DFT results

[r²SCAN] AlAs, interstitial Na (Na_i): Na–Al nearest-neighbour bond length for charge +1 = 2.63 angstrom